Calculated properties

We ran r2SCAN+rVV10 on tetragonal BaGa2Se4 (I422) and found that its B/G ratio is 1.68, its longitudinal sound velocity v_L is 3.47 km/s, its shear-wave speed c_s is 2.00 km/s, its v_m is 2.22 km/s, its characteristic Debye temperature Θ is 216 K and its minimum lattice contribution to the thermal conductivity is 0.45 W/(m·K).